First-principles data

Compound, Space group, Functional, D_calc [g/cm3], E_hull (compound itself excluded from the hull) [meV atom⁻¹], Cohesive energy (E_coh) [eV/atom]
monoclinic ordered CuAlSe0.5S1.5, "C2, monoclinic", r2SCAN, 3.88, 5, 4.21
trigonal PbBi2Te7, "P-3m1, trigonal", r2SCAN+rVV10, 7.28, 36, 2.77